Calculated properties

Formula, Space group, Method, Volume per atom [Å^3/atom]
PbSi₇C₈, P3m1, LDA, 11
CSn₉, I4̄, SevenNet-l3i5 (machine-learned potential), 31